Simulation summary

compound  space group  case  expt.  functional  remark  result
orthorhombic Y3Cu4Si4  No. 71  -  -  MS-B86bl  -  density of states N(E) averaged over approximately EF ± 0.4 eV 0.232 states/eV per atom
Pd5Ni2  I4/mmm  -  -  PBEsol  -  volume per atom 13 Å^3/atom
ZrNbNiP  P21/m  (010) surface, 8.9 Å film  -  r2SCAN+rVV10  -  work function 3.9 eV
SrSiAs2  -  (110) slab, roughly 10 angstroms thick, using the ordered phase's crystallographic axes, outermost arsenic atoms replaced by bismuth  -  r2SCAN  -  E_vac − E_VBM 4.5 eV
VTaC2  -  (100) slab, thickness ≈ 13 Å, W substituted for the outermost V  -  TM  -  work function 4.0 eV
tetragonal Tl2TiFCl4  No. 123  selenium-on-chlorine substitution, 1 out of 16  -  HSE06  -  theoretical max. energy gap near EF 2.023 eV; theoretical E_gap (HOMO-LUMO) 2.023 eV; total magnetization of the cell 3 μB; largest local spin magnetic moment μ_spin 0.757 μB
rhombohedral magnesium orthovanadate (Mg3V2O8)  No. 166  -  Mg3V2O8 (Cmce): optical gap 3.85 eV (fundamental absorption boundary, optical absorption)  r2SCAN  -  theoretical max. energy gap near EF 3.719 eV; theoretical E_gap (HOMO-LUMO) 3.719 eV
tetragonal PdNi4  No. 139  (101)-oriented surface, thickness t = 10.1 Å  -  HISS  doubtful: it includes the strain energy of another functional's geometry  γ_surf 0.0 J/m^2